First-principles data

formula & symmetry & system & method & remark & result \\
\hline
OH-terminated α-cristobalite SiO$_{2}$(101) bearing 4.9 single Si–OH groups per square nanometer & - & Mg atom (in C16H36MgN4; bonded to 2 N, and to 2 O of the surface) of reacted bis(N,N'-diisopropylacetamidinato)magnesium (turned into C16H36MgN4 (with H2 from the slab, on O)), coverage 0.61 per nm² & r2SCAN ΔSCF on r2SCAN+rVV10 geometries & its lab check passed, but had no case like this; its calibration, in a metal, may not carry over; other products may be lower & binding energy E$_{b}$ of the magnesium 2p3/2 level with respect to the vacuum level of the surface without adsorbates (calibrated to one measured line) 55.72 eV \\
(100) silicon substrate, originally bare with buckled dimers in a p(2×2) pattern, that has taken up 6.8 × 10¹⁴ HF/cm² & - & recoil ejection of SiF3 from the surface, kick along the outward normal to the group SiF3 as a whole, which has 1 Si-Si bond to the surface and whose Si lies 1.17 Å below the highest atom, 1.18 nm² cell at 0 K & HSE06 on r2SCAN geometries & the same calculation in r2SCAN missed its lab check on differences between elements' cohesive energies & neutral SiF$_{3}$ removal energy at frozen geometry 3.12 eV \\
a 3-atom Mo cluster on monolayer 1T-PtSe2 & - & lowest flat-lying form & r2SCAN+rVV10 & a lower structure may have been missed; the flat form isn't level & shortest Mo-Mo distance in the cluster 2.07 Å; minimum distance to surface Se atoms 2.43 Å; net Bader charge of the cluster 1.32 e; sum of the Hirshfeld spin moments of the cluster atoms 1.4 μ_B; cluster adhesion energy referenced to the unrelaxed gas-phase cluster in its supported shape (positive means bound) 4.69 eV \\
gaseous MoO2Cl2(SMe2)⁻ & - & doublet, anion of: dichloro(dimethyl sulfide)dioxomolybdenum & ωB97X-D3(BJ) & - & central atom–ligand distance d(Mo–O) 1.711 Å; shortest distance from the central molybdenum atom to a ligand chlorine atom 2.377 Å; longest centre–ligand distance r$_{max}$(Mo–Cl) 2.397 Å; interatomic distance d(Mo-S) 2.660 Å; bond angle ∠(Cl–Mo–Cl) 93 deg; smallest ∠(Cl–Mo–O) 99 deg \\
amorphous mixed oxide of indium, gallium and zinc in the atomic proportions 1:4:1 & - & Ga atom (bonded to 4 O; 2.86 Å from the defect) at interstitial H (charge +1; as a hydroxyl; nearest metals Ga at 2.4 Å, Ga at 2.6 Å, In at 2.6 Å, Ga at 2.8 Å and Ga at 2.9 Å) & LAK on r2SCAN geometries & such values missed their lab check; a learned potential made the glass; includes a lasting rearrangement of the glass & ⁷¹Ga quadrupole coupling constant (C_Q) 25.4 MHz \\
GaN(10-10), with one F on each top Ga and one H on each top N & - & surface Ga atom (bonded to F and 3 N; 1.6 Å below the surface's top heavy atom; one of 6 alike) & r2SCAN on r2SCAN+rVV10 geometries & - & Bader charge on Ga in the ground state 1.74 e; Ga Bader charge (core-hole state, incl. hole charge) 2.10 e \\
Mo2CoB2 & Immm & r2SCAN structure, axes a < b < c & DFT (r2SCAN) & - & average carrier speed at the Fermi level 3.84 ×10⁵ m/s \\
β-Si$_{3}$N$_{4}$ & - & $\mathrm{Sb_{N}}$ defect, in its lowest form at each charge & hybrid DFT (HSE06) & not checked against measurements & lowest principal value of the elastic dipole tensor for q = +2, E$_{F}$ = E$_{VBM}$ (positive = expansive) 6.9 eV; intermediate principal component of the defect elastic dipole in charge state +2, Fermi energy at the valence-band maximum, positive for a defect that expands the host 43.8 eV; elastic dipole tensor, max. principal value (q = +2, E$_{F}$ at VBM, > 0 for expansion) 43.8 eV \\
N on O's site in amorphous InGaZnO4 of low density (4.75 g/cm³) & - & at an O site originally bonded to Ga at 1.86 Å, Ga at 1.89 Å, In at 2.23 Å, Fermi level at the conduction band minimum, against ½N2 and ½O2 & HISS & a learned potential made the glass; not checked against measurements, and a related check on crystals missed; a single hole may be bound too weakly; one site in one model & defect formation energy, q = 0 4.79 eV \\
AbA AbA-stacked MoS$_{2}$ bilayer at 0° twist & - & at +4% biaxial strain, sites lettered from the bottom, anions in capitals & optB86b-vdW & not checked against measurements; sensitive to the choice of valence shells & energy difference ΔE with respect to the AbA BcB stacking order 80.48 meV per unit cell; vertical distance between the nearest atomic planes of adjacent layers 3.638 Å \\
polar orthorhombic (Pca21) HfO2 with N on 6.25% of the anion sites and compensating vacancies on 3.12% of the O sites & - & stress-free, Hf32O58N4 cell & DFT-PBEsol & - & mean strain-clamped static permittivity, electronic plus ionic 25.3; ε$_{aa}$(0) at fixed strain, a being the long axis 21.1; ε$_{b}$ at fixed strain (static) 26.6; static dielectric constant parallel to the polarization axis c at constant strain 28.2 \\
SiO adsorbed on Ni/Si-terminated NiSi(111) & - & - & r2SCAN+rVV10//rev-vdW-DF2 & the same calculation in rev-vdW-DF2 missed its lab check on binding energies & Gibbs adsorption energy within the harmonic approximation at 200 °C and 10 Pa -2.54 eV; Gibbs adsorption energy within the harmonic approximation at 300 °C and 10 Pa -2.28 eV; Gibbs adsorption energy within the harmonic approximation at 400 °C and 10 Pa -2.02 eV \\
reaction RuH2(PF3)4(g) + SiCl4(g) + H2(g) → RuSi(s) + 4 PF3(g) + 4 HCl(g) & - & - & r2SCAN+rVV10//rev-vdW-DF2 & this method missed its lab check, putting depositions too far uphill & reaction energy without zero-point or thermal corrections 5.01 eV; Gibbs free energy of reaction at 200 °C and 1 bar partial pressure of each gas 1.04 eV; Gibbs free energy of reaction at 300 °C and 1 bar partial pressure of each gas 0.28 eV; Gibbs free energy of reaction at 400 °C and 1 bar partial pressure of each gas -0.47 eV \\
alpha-quartz GeO$_{2}$ & - & $\mathrm{N_{O}}$ defect & DD-RSH-CAM & this charge state isn't settled & minimum N–O interatomic distance in charge state +5 1.04 Å; off-centre displacement of the N atom at charge +5 0.99 Å; minimum N–O interatomic distance in charge state +4 1.12 Å; off-centre displacement of the N atom at charge +4 0.91 Å; minimum N–Ge interatomic distance in charge state 0 1.81 Å; off-centre displacement of the N atom at charge 0 0.16 Å \\
VSi$_{2}$(11$\bar{2}$1) slab & P6$_{2}$22, #180 & outer planes as cut: VSi2/Si/VSi/VSi2 at depths of 0.0/0.3/0.4/1.8 Å & RPBE//rev-vdW-DF2 & not checked against measurements & surface formation energy 2.33 J/m^2 \\
gaseous RuCl3(OH) & - & name: trichloro(hydroxo)ruthenium & binary-encounter-Bethe (BEB) theory on Hartree-Fock orbitals with an ωB97M-V threshold & not checked against measurements; Hartree-Fock's electronic state may differ from DFT's & 10 eV total electron ionisation (EI) cross-section 0.0271 Å²; 12 eV total electron ionisation (EI) cross-section 0.270 Å²; 15 eV total electron ionisation (EI) cross-section 1.42 Å²; 20 eV total electron ionisation (EI) cross-section 4.64 Å²; 30 eV total electron ionisation (EI) cross-section 9.34 Å²; 50 eV total electron ionisation (EI) cross-section 13.5 Å² \\
AlN(0001) surface terminated by NH$_{2}$ on three quarters of the top Al and by NH$_{3}$ on the remaining quarter & - & reaction Ru(PhEt)(Et-chd) → Ru(PhEt)* + Et-chd (Ru(PhEt)(Et-chd) = (1-ethyl-1,4-cyclohexadiene)(ethylbenzene)ruthenium), 1.00 nm² cell & HSE06-D3(BJ)//r2SCAN+rVV10 & r2SCAN+rVV10 missed its lab check on barriers; a lower path may exist; from a constrained structure, not a true saddle; the polar slab has an unscreened field & saddle-point energy relative to the isolated reactants 1.14 eV \\
electron-attachment-induced OH loss from gas-phase SO$_{2}$(OH) giving SO$_{2}$⁻ & - & - & r2SCAN-D4//ωB97X-D3(BJ) & not checked against measurements & E$_{th}$ (thermochemical, 0 K) 0.13 eV \\
near-interface N dangling bond with mixed back bonds (two Ga, one Al) for Si$_{3}$N$_{4}$ on polar-oriented Al$_{0.25}$Ga$_{0.75}$N & - & 1.0 Å into the Al0.25Ga0.75N from interface 2, the N face, (000-1), of Al0.25Ga0.75N against Si3N4 & hybrid DFT (HSE06) & one site in one model; the defect moves or rebonds away from this site; this method failed its lab check on Si and SiC & ε(+1/-1) − E$_{VBM}$, Al$_{0.25}$Ga$_{0.75}$N 1.60 eV; E$_{C}$ − E$_{t}$ (+1/-1, Al$_{0.25}$Ga$_{0.75}$N) 2.12 eV; (+1/-1) charge transition level above the a-Si$_{3}$N$_{4}$ VBM 1.12 eV; depth of the (+1/-1) defect level below the conduction band edge of amorphous Si$_{3}$N$_{4}$ 3.33 eV \\
gaseous Pd(dmae)2 & - & dmae: 2-dimethylaminoethoxo & PBE0-D3(BJ) & - & dipole moment of the molecule, μ 0.44 D; highest occupied molecular orbital (HOMO) energy -5.18 eV; calculated HOMO/LUMO gap, ΔE$_{H}$-L 4.89 eV; ZPVE 765.0 kJ mol⁻¹; standard molar entropy at 298 K 496 J/(mol K); strongest IR band position (harmonic) 3015 cm⁻¹ \\
breakdown of CH$_{2}$C(O)CHC(CH$_{2}$)O already adsorbed on nickel (111) into CH$_{2}$C(CH)O* and CH$_{2}$CO* & - & - & RPBE//rev-vdW-DF2 & - & energy barrier for the surface reaction from the adsorbed initial state 1.10 eV \\
dissociation step *Ti(NH$_{2}$)Cl$_{3}$ → *TiCl$_{3}$ + *NH$_{2}$ on the (100) facet of TiN terminated by both N and Ti & - & - & harmonic transition-state theory on rev-vdW-DF2 & this method missed its lab check on barriers & decadic logarithm of the forward rate coefficient in s⁻¹ at 200 °C -4.8; decadic logarithm of the forward rate coefficient in s⁻¹ at 300 °C -1.6; decadic logarithm of the forward rate coefficient in s⁻¹ at 400 °C 0.8; base-10 logarithm of the per-site reverse rate constant in s⁻¹ at 300 °C and unit coverages 11.1 \\
AlP & F$\bar{4}$3m, #216 & Tl substituting for Al at an intrinsic stacking fault (ISF) on (111), charge 0 & r2SCAN (VASP) & not checked against measurements; no larger than its uncertainty & change in the fault energy per 1% of sites (of the Al sites, estimated for a dilute random solution) 0.2 mJ/m² \\
free pair of neutral gallium and strontium atoms & - & lowest electronic state found, relative to the separate atoms & scalar-relativistic MP2 & not checked against measurements & energy relative to the separated atoms at R = 0.4 Å 3586.7 eV; energy relative to the separated atoms at R = 0.45 Å 2557.3 eV; energy relative to the separated atoms at R = 0.5 Å 1873.9 eV; energy relative to the separated atoms at R = 0.6 Å 1061.8 eV; energy relative to the separated atoms at R = 0.7 Å 585.2 eV; energy relative to the separated atoms at R = 0.8 Å 343.1 eV \\
unimolecular decomposition of the isolated Mg(OH)$_{2}$ cation to Mg(OH) + OH⁺ & - & - & ωB97M-V//ωB97X-D3(BJ) & not checked against measurements & energy change on dissociation at 0 K 7.31 eV \\
bare W(110) & - & Mo(CO)6 adsorbed on a full inhibitor layer of iodoethane (bound by EtI → C2H4* + I* + ½ H2; 2.7 per nm²), 1.48 nm² cell & transition-state theory on r2SCAN+rVV10 & not checked against measurements; with estimated vibrations & base-10 logarithm of the rate constant for desorption of the intact molecule in s⁻¹ at 150 °C 12.2 \\
CoSi$_{2}$ & Fm$\bar{3}$m, #225 & free-standing (100) nanofilm (thickness 0.71 nm), 5 atomic layers, both faces Si-terminated, 300 K, current along [001] & PBEsol on rescaled r2SCAN geometries & not checked against measurements & ballistic electrical conductance per unit width with a rigid -0.2 eV shift of the Fermi level 8.92 G₀/nm; ballistic electrical conductance per unit width with a rigid -0.1 eV shift of the Fermi level 8.13 G₀/nm; ballistic electrical conductance per unit width with a rigid +0.1 eV shift of the Fermi level 7.19 G₀/nm; ballistic electrical conductance per unit width with a rigid +0.2 eV shift of the Fermi level 7.54 G₀/nm \\
zinc-blende ZnS & F-43m & As on S's site & hybrid DFT (HSE06) & not checked against measurements & lower end of the stable charge-state range -1 e \\
an O vacancy near the interface of HfO2/SiO2 on Si(001) & - & 0.3 Å into the Si from interface 1, the upper (001) face of Si against SiO2, total charge +1, reaction: Si-H-Si → Si-Si + H on a nearby anion & HISS & one path at one site in one model; not checked against measurements & E$_{a}$ (forward) 2.39 eV \\
free pair of neutral fluorine and calcium atoms & - & lowest electronic state found, relative to the separate atoms & scalar-relativistic Hartree-Fock & not checked against measurements & energy relative to the separated atoms at R = 0.125 Å 9169.4 eV; energy relative to the separated atoms at R = 0.15 Å 6737.7 eV; energy relative to the separated atoms at R = 0.2 Å 3932.0 eV; energy relative to the separated atoms at R = 0.25 Å 2461.8 eV; energy relative to the separated atoms at R = 0.3 Å 1639.5 eV; energy relative to the separated atoms at R = 0.35 Å 1153.8 eV \\
gaseous VO(OMe)2⁺ & - & cation of: dimethoxooxovanadium & ωB97M-V//ωB97X-D3(BJ) & - & ground-state 2S + 1 value 1 \\
gas-phase ion-pair formation e⁻ + MoO2(OiPr) → MoO2⁻ + OiPr⁺ (rearranged) + e⁻ & - & - & PBE0-D3(BJ)//ωB97X-D3(BJ) & not checked against measurements & E$_{th}$ (thermochemical, 0 K) 8.03 eV \\